Relaxed structures from a DFT study of interstitial O at the threading edge (a-type) dislocation in AlN (P63mc)

They can include metastable forms and reference structures, such as a clean host or a free molecule. Learned potentials proposed many of the starting structures, and made any amorphous part.

The defect in the perfect supercell (Al336N336O), relaxed in r2SCAN:
673
Lattice="17.088 -18.8346 0 20.1949 18.8346 0 0 0 9.9566" pbc="T T T"
O 16.563 -17.345 1.169
N 15.554 -14.358 1.886
N 18.658 -14.32 1.883
N 21.759 -14.346 1.886
N 10.874 -11.661 1.88
N 13.979 -11.66 1.881
N 17.091 -11.655 1.885
N 23.309 -11.657 1.883
N 20.21 -11.646 1.882
N 9.321 -8.97 1.881
N 12.427 -8.97 1.881
N 15.535 -8.969 1.882
N 18.644 -8.966 1.883
N 21.754 -8.963 1.882
N 24.858 -8.968 1.881
N 7.768 -6.28 1.881
N 10.875 -6.28 1.881
N 13.981 -6.279 1.882
N 17.088 -6.278 1.882
N 20.196 -6.277 1.882
N 23.303 -6.277 1.881
N 26.408 -6.279 1.88
N 29.514 -6.283 1.879
N 6.216 -3.59 1.882
N 9.322 -3.59 1.882
N 12.429 -3.589 1.882
N 15.535 -3.589 1.881
N 18.641 -3.588 1.881
N 21.748 -3.588 1.881
N 24.854 -3.588 1.88
N 27.958 -3.59 1.879
N 31.063 -3.595 1.877
N 1.559 -0.878 1.886
N 4.668 -0.899 1.885
N 7.772 -0.899 1.883
N 10.877 -0.899 1.882
N 13.983 -0.898 1.881
N 17.088 -0.898 1.881
N 20.194 -0.897 1.881
N 23.299 -0.897 1.88
N 26.404 -0.898 1.879
N 29.507 -0.9 1.877
N 32.607 -0.907 1.872
N 35.705 -0.918 1.888
N 3.142 1.79 1.883
N 6.235 1.797 1.882
N 9.331 1.793 1.882
N 12.432 1.793 1.882
N 15.537 1.793 1.881
N 18.642 1.793 1.881
N 21.747 1.793 1.88
N 24.851 1.794 1.879
N 27.953 1.793 1.878
N 31.051 1.793 1.875
N 34.147 1.781 1.888
N 7.775 4.486 1.883
N 10.879 4.484 1.882
N 13.984 4.483 1.881
N 17.089 4.483 1.881
N 20.195 4.484 1.88
N 23.301 4.484 1.88
N 26.406 4.484 1.879
N 29.514 4.484 1.879
N 32.624 4.483 1.877
N 9.325 7.175 1.882
N 12.43 7.173 1.881
N 15.536 7.173 1.88
N 18.642 7.173 1.88
N 21.748 7.174 1.88
N 24.855 7.175 1.88
N 27.962 7.174 1.88
N 10.875 9.864 1.881
N 13.981 9.861 1.88
N 17.089 9.863 1.879
N 20.195 9.864 1.88
N 23.302 9.865 1.88
N 26.409 9.864 1.881
N 15.531 12.547 1.878
N 18.642 12.553 1.879
N 21.748 12.555 1.88
N 24.856 12.554 1.881
N 17.079 15.23 1.875
N 20.196 15.247 1.878
N 23.302 15.243 1.881
N 17.236 -16.957 2.417
Al 13.982 -15.258 2.46
Al 20.204 -15.244 2.469
Al 12.426 -12.56 2.469
Al 21.757 -12.552 2.473
Al 15.532 -12.549 2.467
Al 18.659 -12.529 2.47
Al 10.874 -9.868 2.47
Al 13.98 -9.865 2.471
Al 17.089 -9.861 2.473
Al 20.202 -9.855 2.472
Al 23.306 -9.863 2.471
Al 26.411 -9.866 2.471
Al 9.321 -7.177 2.47
Al 12.428 -7.176 2.471
Al 15.535 -7.175 2.471
Al 18.642 -7.173 2.471
Al 21.751 -7.171 2.471
Al 24.856 -7.175 2.47
Al 27.961 -7.178 2.469
Al 4.662 -4.488 2.47
Al 7.769 -4.487 2.471
Al 10.876 -4.487 2.471
Al 13.982 -4.486 2.471
Al 17.088 -4.484 2.471
Al 20.195 -4.484 2.471
Al 23.301 -4.484 2.47
Al 26.406 -4.486 2.469
Al 29.511 -4.489 2.468
Al 3.114 -1.802 2.467
Al 6.22 -1.798 2.474
Al 9.325 -1.797 2.472
Al 12.43 -1.796 2.471
Al 15.536 -1.795 2.471
Al 18.641 -1.794 2.47
Al 21.747 -1.794 2.47
Al 24.852 -1.794 2.469
Al 27.956 -1.797 2.468
Al 31.058 -1.801 2.466
Al 34.156 -1.813 2.461
Al 4.694 0.895 2.47
Al 7.782 0.895 2.473
Al 10.881 0.895 2.472
Al 13.985 0.895 2.471
Al 17.089 0.896 2.47
Al 20.194 0.896 2.47
Al 23.299 0.896 2.469
Al 26.403 0.896 2.468
Al 29.504 0.894 2.466
Al 32.597 0.887 2.461
Al 35.688 0.872 2.509
Al 6.224 3.59 2.474
Al 9.328 3.587 2.472
Al 12.432 3.586 2.471
Al 15.537 3.586 2.47
Al 18.642 3.587 2.47
Al 21.748 3.587 2.469
Al 24.854 3.587 2.469
Al 27.96 3.586 2.468
Al 31.067 3.584 2.466
Al 7.773 6.279 2.472
Al 10.878 6.277 2.471
Al 13.983 6.277 2.47
Al 17.089 6.277 2.47
Al 20.195 6.277 2.469
Al 23.302 6.277 2.469
Al 26.408 6.277 2.469
Al 29.515 6.277 2.469
Al 12.428 8.966 2.47
Al 15.535 8.966 2.469
Al 18.642 8.967 2.469
Al 21.749 8.968 2.469
Al 24.855 8.968 2.47
Al 27.962 8.967 2.47
Al 13.978 11.654 2.469
Al 17.087 11.656 2.468
Al 20.195 11.658 2.469
Al 23.302 11.658 2.47
Al 26.409 11.657 2.47
Al 15.527 14.34 2.467
Al 18.639 14.348 2.466
Al 21.747 14.348 2.469
Al 20.188 17.045 2.46
Al 17.119 -15.124 2.582
Al 1.677 0.86 2.582
N 13.979 -15.241 4.358
N 20.206 -15.242 4.371
N 12.427 -12.555 4.37
N 21.755 -12.552 4.373
N 15.533 -12.546 4.367
N 18.653 -12.54 4.37
N 10.874 -9.866 4.37
N 13.98 -9.863 4.37
N 17.09 -9.862 4.373
N 20.2 -9.857 4.372
N 23.305 -9.864 4.371
N 26.41 -9.867 4.37
N 9.322 -7.177 4.37
N 12.428 -7.175 4.37
N 15.535 -7.175 4.371
N 18.642 -7.173 4.371
N 21.75 -7.172 4.371
N 24.855 -7.175 4.37
N 27.96 -7.178 4.369
N 4.664 -4.489 4.37
N 7.77 -4.487 4.371
N 10.876 -4.486 4.371
N 13.982 -4.485 4.371
N 17.088 -4.485 4.371
N 20.195 -4.484 4.37
N 23.3 -4.484 4.37
N 26.405 -4.487 4.369
N 29.51 -4.49 4.368
N 3.116 -1.803 4.367
N 6.22 -1.797 4.373
N 9.325 -1.796 4.372
N 12.43 -1.796 4.371
N 15.536 -1.795 4.37
N 18.641 -1.794 4.37
N 21.747 -1.794 4.37
N 24.851 -1.795 4.369
N 27.955 -1.797 4.367
N 31.057 -1.802 4.366
N 34.154 -1.815 4.357
N 4.682 0.896 4.371
N 7.779 0.894 4.372
N 10.881 0.895 4.371
N 13.984 0.895 4.371
N 17.089 0.896 4.37
N 20.194 0.896 4.37
N 23.299 0.896 4.369
N 26.402 0.895 4.368
N 29.502 0.893 4.366
N 32.594 0.886 4.357
N 35.685 0.869 4.425
N 6.223 3.588 4.374
N 9.327 3.586 4.372
N 12.431 3.586 4.371
N 15.537 3.586 4.37
N 18.642 3.586 4.37
N 21.748 3.587 4.369
N 24.853 3.587 4.369
N 27.959 3.587 4.368
N 31.065 3.586 4.367
N 7.772 6.279 4.372
N 10.877 6.276 4.371
N 13.983 6.276 4.37
N 17.089 6.276 4.37
N 20.195 6.277 4.369
N 23.302 6.277 4.369
N 26.408 6.278 4.369
N 29.515 6.278 4.369
N 12.427 8.966 4.37
N 15.535 8.966 4.369
N 18.642 8.967 4.369
N 21.749 8.967 4.369
N 24.856 8.968 4.369
N 27.962 8.968 4.37
N 13.977 11.653 4.368
N 17.087 11.656 4.368
N 20.195 11.657 4.369
N 23.303 11.657 4.37
N 26.41 11.657 4.37
N 15.525 14.339 4.366
N 18.639 14.346 4.367
N 21.75 14.347 4.37
N 20.2 17.034 4.358
N 17.101 -15.193 4.466
N 1.608 0.879 4.466
Al 17.081 -17.046 4.918
Al 35.713 -0.937 4.94
Al 34.135 1.797 4.94
Al 15.513 -14.331 4.976
Al 18.675 -14.322 4.985
Al 21.761 -14.345 4.962
Al 10.872 -11.66 4.959
Al 13.978 -11.655 4.96
Al 17.09 -11.656 4.961
Al 23.309 -11.656 4.962
Al 20.205 -11.647 4.963
Al 9.321 -8.97 4.959
Al 12.426 -8.968 4.96
Al 15.534 -8.967 4.961
Al 18.643 -8.965 4.961
Al 21.753 -8.963 4.961
Al 24.858 -8.968 4.96
Al 7.768 -6.281 4.96
Al 10.875 -6.279 4.96
Al 13.981 -6.279 4.96
Al 17.088 -6.278 4.96
Al 20.196 -6.277 4.96
Al 23.303 -6.276 4.96
Al 26.408 -6.279 4.959
Al 29.514 -6.282 4.958
Al 6.217 -3.591 4.961
Al 9.323 -3.59 4.96
Al 12.429 -3.589 4.96
Al 15.535 -3.588 4.96
Al 18.642 -3.587 4.96
Al 21.748 -3.587 4.959
Al 24.854 -3.588 4.958
Al 27.959 -3.59 4.957
Al 31.063 -3.594 4.956
Al 1.561 -0.928 4.976
Al 4.666 -0.899 4.962
Al 7.773 -0.899 4.962
Al 10.878 -0.899 4.961
Al 13.983 -0.898 4.96
Al 17.089 -0.898 4.96
Al 20.194 -0.897 4.959
Al 23.3 -0.897 4.958
Al 26.404 -0.898 4.958
Al 29.508 -0.9 4.956
Al 32.611 -0.904 4.953
Al 3.15 1.807 4.985
Al 6.231 1.794 4.964
Al 9.33 1.793 4.962
Al 12.433 1.792 4.96
Al 15.537 1.793 4.96
Al 18.642 1.793 4.959
Al 21.747 1.793 4.959
Al 24.851 1.793 4.958
Al 27.954 1.793 4.957
Al 31.053 1.79 4.956
Al 7.776 4.486 4.962
Al 10.879 4.483 4.961
Al 13.984 4.483 4.96
Al 17.09 4.483 4.959
Al 20.195 4.484 4.959
Al 23.301 4.484 4.958
Al 26.407 4.484 4.958
Al 29.512 4.483 4.957
Al 32.618 4.484 4.956
Al 9.325 7.175 4.961
Al 12.43 7.173 4.96
Al 15.536 7.173 4.959
Al 18.642 7.174 4.959
Al 21.748 7.174 4.958
Al 24.855 7.174 4.958
Al 27.961 7.174 4.958
Al 10.875 9.864 4.959
Al 13.981 9.861 4.959
Al 17.088 9.863 4.958
Al 20.195 9.864 4.958
Al 23.302 9.864 4.959
Al 26.409 9.864 4.959
Al 15.531 12.549 4.957
Al 18.64 12.552 4.957
Al 21.749 12.553 4.959
Al 24.857 12.552 4.96
Al 17.078 15.233 4.956
Al 20.194 15.241 4.956
Al 23.306 15.239 4.96
N 35.72 -0.95 6.818
N 34.126 1.81 6.818
N 17.083 -17.045 6.876
N 15.511 -14.335 6.861
N 18.674 -14.33 6.867
N 21.761 -14.345 6.863
N 10.872 -11.659 6.859
N 13.979 -11.656 6.861
N 17.089 -11.66 6.863
N 20.204 -11.651 6.863
N 23.309 -11.657 6.861
N 9.321 -8.97 6.859
N 12.427 -8.968 6.86
N 15.535 -8.969 6.861
N 18.643 -8.968 6.861
N 21.753 -8.965 6.861
N 24.858 -8.968 6.86
N 7.768 -6.28 6.86
N 10.874 -6.279 6.86
N 13.981 -6.279 6.86
N 17.088 -6.278 6.86
N 20.195 -6.278 6.86
N 23.303 -6.277 6.859
N 26.408 -6.279 6.858
N 29.514 -6.282 6.857
N 6.216 -3.59 6.861
N 9.322 -3.589 6.86
N 12.429 -3.589 6.86
N 15.535 -3.589 6.86
N 18.641 -3.588 6.86
N 21.748 -3.588 6.859
N 24.854 -3.588 6.858
N 27.959 -3.59 6.857
N 31.064 -3.593 6.856
N 1.556 -0.927 6.861
N 4.662 -0.898 6.863
N 7.771 -0.899 6.862
N 10.877 -0.899 6.861
N 13.983 -0.898 6.86
N 17.088 -0.898 6.859
N 20.194 -0.897 6.859
N 23.299 -0.897 6.858
N 26.404 -0.898 6.857
N 29.509 -0.9 6.856
N 32.616 -0.902 6.854
N 3.143 1.809 6.867
N 6.227 1.794 6.863
N 9.328 1.793 6.861
N 12.432 1.792 6.86
N 15.536 1.792 6.859
N 18.642 1.793 6.859
N 21.746 1.793 6.858
N 24.851 1.794 6.858
N 27.953 1.793 6.857
N 31.052 1.793 6.855
N 7.775 4.485 6.861
N 10.879 4.483 6.86
N 13.984 4.483 6.859
N 17.089 4.483 6.859
N 20.195 4.484 6.859
N 23.3 4.484 6.858
N 26.406 4.484 6.858
N 29.511 4.484 6.857
N 32.615 4.486 6.857
N 9.325 7.175 6.86
N 12.43 7.173 6.859
N 15.536 7.173 6.859
N 18.642 7.173 6.858
N 21.748 7.174 6.858
N 24.855 7.174 6.858
N 27.961 7.174 6.858
N 10.875 9.864 6.859
N 13.981 9.861 6.858
N 17.088 9.862 6.858
N 20.195 9.863 6.858
N 23.302 9.864 6.859
N 26.409 9.864 6.859
N 15.531 12.548 6.857
N 18.64 12.55 6.857
N 21.749 12.553 6.859
N 24.857 12.553 6.859
N 17.08 15.231 6.855
N 20.195 15.238 6.858
N 23.305 15.241 6.861
Al 35.662 0.856 7.311
Al 13.969 -15.251 7.449
Al 17.092 -15.205 7.377
Al 12.425 -12.557 7.448
Al 10.874 -9.867 7.449
Al 26.411 -9.866 7.449
Al 9.321 -7.177 7.449
Al 12.428 -7.176 7.449
Al 15.535 -7.175 7.45
Al 18.642 -7.174 7.45
Al 21.75 -7.172 7.45
Al 24.856 -7.175 7.449
Al 27.961 -7.177 7.448
Al 4.663 -4.489 7.45
Al 7.769 -4.487 7.45
Al 10.876 -4.486 7.449
Al 13.982 -4.486 7.449
Al 17.088 -4.485 7.449
Al 20.195 -4.484 7.449
Al 23.301 -4.484 7.448
Al 26.407 -4.486 7.448
Al 29.512 -4.488 7.446
Al 12.43 -1.796 7.449
Al 15.536 -1.795 7.449
Al 18.642 -1.794 7.449
Al 21.747 -1.794 7.448
Al 24.852 -1.795 7.447
Al 27.957 -1.797 7.446
Al 31.062 -1.799 7.444
Al 34.165 -1.811 7.445
Al 1.594 0.877 7.377
Al 13.984 0.895 7.449
Al 17.089 0.896 7.449
Al 20.194 0.896 7.448
Al 23.299 0.896 7.448
Al 26.403 0.895 7.447
Al 29.504 0.894 7.446
Al 32.603 0.894 7.445
Al 12.432 3.586 7.449
Al 15.537 3.586 7.449
Al 18.642 3.586 7.448
Al 21.748 3.587 7.448
Al 24.853 3.587 7.447
Al 27.958 3.586 7.447
Al 31.063 3.586 7.445
Al 10.878 6.277 7.449
Al 13.983 6.276 7.449
Al 17.089 6.277 7.448
Al 20.195 6.277 7.448
Al 23.301 6.277 7.448
Al 26.408 6.277 7.447
Al 29.514 6.277 7.447
Al 12.428 8.966 7.448
Al 15.535 8.966 7.448
Al 18.642 8.967 7.447
Al 21.749 8.967 7.448
Al 24.855 8.967 7.448
Al 27.962 8.967 7.448
Al 13.978 11.654 7.447
Al 17.087 11.655 7.447
Al 20.195 11.657 7.447
Al 23.302 11.657 7.448
Al 26.41 11.657 7.449
Al 15.527 14.341 7.446
Al 18.638 14.344 7.445
Al 21.748 14.346 7.448
Al 20.187 17.03 7.449
Al 20.213 -15.238 7.465
Al 21.756 -12.551 7.452
Al 15.53 -12.549 7.458
Al 18.651 -12.542 7.459
Al 13.98 -9.864 7.45
Al 17.089 -9.864 7.45
Al 20.2 -9.859 7.451
Al 23.306 -9.863 7.45
Al 3.112 -1.804 7.459
Al 6.218 -1.796 7.45
Al 9.324 -1.796 7.45
Al 4.68 0.895 7.459
Al 7.778 0.895 7.452
Al 10.88 0.895 7.45
Al 6.224 3.589 7.452
Al 9.327 3.587 7.451
Al 7.773 6.279 7.451
N 35.623 0.834 9.157
N 17.099 -15.223 9.277
N 12.429 -12.56 9.348
N 10.875 -9.868 9.348
N 13.982 -9.867 9.35
N 23.304 -9.865 9.35
N 26.41 -9.867 9.349
N 9.322 -7.177 9.349
N 12.428 -7.177 9.349
N 15.535 -7.176 9.35
N 18.642 -7.174 9.35
N 21.749 -7.173 9.349
N 24.855 -7.175 9.348
N 27.96 -7.178 9.347
N 4.661 -4.485 9.35
N 7.769 -4.486 9.349
N 10.876 -4.486 9.349
N 13.982 -4.486 9.349
N 17.088 -4.485 9.349
N 20.194 -4.484 9.349
N 23.3 -4.484 9.348
N 26.405 -4.486 9.347
N 29.51 -4.49 9.346
N 9.324 -1.796 9.35
N 12.43 -1.796 9.349
N 15.536 -1.795 9.349
N 18.641 -1.795 9.348
N 21.747 -1.794 9.348
N 24.852 -1.795 9.347
N 27.955 -1.797 9.346
N 31.058 -1.801 9.342
N 34.162 -1.811 9.345
N 1.581 0.892 9.277
N 10.879 0.895 9.35
N 13.984 0.895 9.349
N 17.089 0.895 9.348
N 20.194 0.896 9.348
N 23.299 0.896 9.347
N 26.403 0.895 9.346
N 29.504 0.893 9.345
N 32.602 0.892 9.344
N 12.431 3.586 9.349
N 15.536 3.586 9.348
N 18.642 3.586 9.348
N 21.748 3.587 9.348
N 24.853 3.587 9.347
N 27.96 3.587 9.346
N 31.067 3.586 9.345
N 10.877 6.276 9.349
N 13.983 6.276 9.348
N 17.089 6.277 9.348
N 20.195 6.277 9.348
N 23.302 6.278 9.347
N 26.408 6.278 9.347
N 29.515 6.277 9.347
N 12.428 8.966 9.348
N 15.535 8.966 9.347
N 18.642 8.967 9.347
N 21.749 8.968 9.348
N 24.855 8.968 9.348
N 27.962 8.968 9.348
N 13.978 11.654 9.347
N 17.087 11.656 9.347
N 20.195 11.658 9.347
N 23.302 11.659 9.348
N 26.409 11.658 9.349
N 15.527 14.34 9.345
N 18.64 14.347 9.345
N 21.747 14.351 9.348
N 13.986 -15.258 9.352
N 20.202 -15.245 9.362
N 15.537 -12.561 9.358
N 18.647 -12.551 9.356
N 21.753 -12.555 9.352
N 17.089 -9.865 9.35
N 20.198 -9.861 9.35
N 3.106 -1.792 9.358
N 6.217 -1.796 9.35
N 4.67 0.896 9.356
N 7.775 0.895 9.351
N 6.22 3.588 9.352
N 9.325 3.586 9.35
N 7.771 6.278 9.35
N 20.189 17.049 9.352
Al 17.035 -17.073 9.472
Al 15.548 -14.368 9.933
Al 18.64 -14.352 9.933
Al 21.757 -14.347 9.944
Al 10.874 -11.663 9.937
Al 13.98 -11.663 9.938
Al 17.09 -11.658 9.941
Al 20.202 -11.654 9.94
Al 23.307 -11.658 9.94
Al 9.321 -8.971 9.938
Al 12.428 -8.971 9.938
Al 15.535 -8.969 9.939
Al 18.643 -8.967 9.939
Al 21.752 -8.965 9.939
Al 24.858 -8.968 9.938
Al 7.768 -6.28 9.938
Al 10.875 -6.28 9.938
Al 13.981 -6.279 9.938
Al 17.088 -6.278 9.939
Al 20.196 -6.277 9.938
Al 23.303 -6.277 9.938
Al 26.408 -6.279 9.937
Al 29.514 -6.282 9.936
Al 6.215 -3.59 9.939
Al 9.322 -3.59 9.939
Al 12.429 -3.589 9.938
Al 15.535 -3.589 9.938
Al 18.641 -3.588 9.938
Al 21.748 -3.587 9.937
Al 24.854 -3.588 9.937
Al 27.959 -3.59 9.936
Al 31.064 -3.593 9.934
Al 1.547 -0.879 9.933
Al 4.664 -0.899 9.941
Al 7.771 -0.899 9.939
Al 10.877 -0.899 9.939
Al 13.983 -0.898 9.938
Al 17.089 -0.898 9.938
Al 20.194 -0.897 9.937
Al 23.3 -0.897 9.937
Al 26.405 -0.898 9.936
Al 29.509 -0.9 9.934
Al 32.612 -0.904 9.929
Al 35.711 -0.886 9.922
Al 3.106 1.791 9.933
Al 6.224 1.794 9.94
Al 9.328 1.793 9.939
Al 12.432 1.792 9.939
Al 15.537 1.793 9.938
Al 18.642 1.793 9.937
Al 21.747 1.793 9.937
Al 24.852 1.793 9.936
Al 27.955 1.793 9.935
Al 31.058 1.791 9.934
Al 34.177 1.77 9.922
Al 7.774 4.485 9.94
Al 10.879 4.483 9.939
Al 13.984 4.483 9.938
Al 17.09 4.483 9.937
Al 20.195 4.484 9.937
Al 23.301 4.484 9.937
Al 26.407 4.484 9.936
Al 29.514 4.483 9.935
Al 32.624 4.478 9.935
Al 9.325 7.175 9.939
Al 12.43 7.173 9.938
Al 15.536 7.173 9.937
Al 18.642 7.174 9.937
Al 21.748 7.174 9.937
Al 24.855 7.174 9.937
Al 27.962 7.174 9.937
Al 10.875 9.864 9.937
Al 13.981 9.862 9.937
Al 17.088 9.863 9.936
Al 20.195 9.864 9.936
Al 23.302 9.865 9.937
Al 26.409 9.864 9.937
Al 15.531 12.55 9.936
Al 18.641 12.554 9.936
Al 21.747 12.556 9.937
Al 24.855 12.555 9.938
Al 17.081 15.237 9.934
Al 20.191 15.25 9.935
Al 23.3 15.246 9.938
